Calculated properties

## gaseous Ga(SMe)3, name: tris(methanethiolato)gallium
binary-encounter-Bethe (BEB) theory on G0W0 levels//ωB97X-D3(BJ) results
remark: not checked against measurements
Maxwellian electron-impact ionization rate coefficient at T_e = 2 eV: 1e-15 m³/s
Maxwellian electron-impact ionization rate coefficient at T_e = 3 eV: 7.2e-15 m³/s
Maxwellian electron-impact ionization rate coefficient at T_e = 5 eV: 4.2e-14 m³/s
Maxwellian electron-impact ionization rate coefficient at T_e = 10 eV: 1.9e-13 m³/s

## gaseous SbF3, name: antimony trifluoride
binary-encounter-Bethe (BEB) theory on G0W0 levels//ωB97X-D3(BJ) results
remark: not checked against measurements
Maxwellian electron-impact ionization rate coefficient at T_e = 2 eV: 3.4e-17 m³/s
Maxwellian electron-impact ionization rate coefficient at T_e = 3 eV: 4.7e-16 m³/s
Maxwellian electron-impact ionization rate coefficient at T_e = 5 eV: 4.7e-15 m³/s
Maxwellian electron-impact ionization rate coefficient at T_e = 10 eV: 3.4e-14 m³/s

## gaseous AlCl2(OEt), name: dichloro(ethoxo)aluminium
binary-encounter-Bethe (BEB) theory on G0W0 levels//ωB97X-D3(BJ) results
remark: not checked against measurements
Maxwellian electron-impact ionization rate coefficient at T_e = 2 eV: 2.3e-16 m³/s
Maxwellian electron-impact ionization rate coefficient at T_e = 3 eV: 2.4e-15 m³/s
Maxwellian electron-impact ionization rate coefficient at T_e = 5 eV: 1.9e-14 m³/s
Maxwellian electron-impact ionization rate coefficient at T_e = 10 eV: 1.1e-13 m³/s

## gaseous GeH3(NEtMe), name: (ethylmethylamino)germane
binary-encounter-Bethe (BEB) theory on G0W0 levels//ωB97X-D3(BJ) results
remark: not checked against measurements
Maxwellian electron-impact ionization rate coefficient at T_e = 2 eV: 4.3e-16 m³/s
Maxwellian electron-impact ionization rate coefficient at T_e = 3 eV: 3.4e-15 m³/s
Maxwellian electron-impact ionization rate coefficient at T_e = 5 eV: 2.2e-14 m³/s
Maxwellian electron-impact ionization rate coefficient at T_e = 10 eV: 1.1e-13 m³/s

## gaseous Si(NMe2)3, name: tris(dimethylamido)silicon
binary-encounter-Bethe (BEB) theory on G0W0 levels//ωB97X-D3(BJ) results
remark: not checked against measurements
Maxwellian electron-impact ionization rate coefficient at T_e = 2 eV: 1.5e-15 m³/s
Maxwellian electron-impact ionization rate coefficient at T_e = 3 eV: 8.8e-15 m³/s
Maxwellian electron-impact ionization rate coefficient at T_e = 5 eV: 4.7e-14 m³/s
Maxwellian electron-impact ionization rate coefficient at T_e = 10 eV: 2.2e-13 m³/s

## gaseous Li(allyl), name: (allyl)lithium
binary-encounter-Bethe (BEB) theory on G0W0 levels//ωB97X-D3(BJ) results
remark: not checked against measurements
Maxwellian electron-impact ionization rate coefficient at T_e = 2 eV: 1.2e-15 m³/s
Maxwellian electron-impact ionization rate coefficient at T_e = 3 eV: 5.8e-15 m³/s
Maxwellian electron-impact ionization rate coefficient at T_e = 5 eV: 2.5e-14 m³/s
Maxwellian electron-impact ionization rate coefficient at T_e = 10 eV: 9.8e-14 m³/s

## gaseous Zn(NHtBu)2, name: bis(tert-butylamido)zinc
binary-encounter-Bethe (BEB) theory on G0W0 levels//ωB97X-D3(BJ) results
remark: not checked against measurements
Maxwellian electron-impact ionization rate coefficient at T_e = 2 eV: 9.3e-16 m³/s
Maxwellian electron-impact ionization rate coefficient at T_e = 3 eV: 6.7e-15 m³/s
Maxwellian electron-impact ionization rate coefficient at T_e = 5 eV: 4.1e-14 m³/s
Maxwellian electron-impact ionization rate coefficient at T_e = 10 eV: 2.1e-13 m³/s

## gaseous AsI, name: arsenic monoiodide
binary-encounter-Bethe (BEB) theory on G0W0 levels//ωB97X-D3(BJ) results
remark: not checked against measurements
Maxwellian electron-impact ionization rate coefficient at T_e = 2 eV: 6.9e-16 m³/s
Maxwellian electron-impact ionization rate coefficient at T_e = 3 eV: 4.5e-15 m³/s
Maxwellian electron-impact ionization rate coefficient at T_e = 5 eV: 2.3e-14 m³/s
Maxwellian electron-impact ionization rate coefficient at T_e = 10 eV: 9.6e-14 m³/s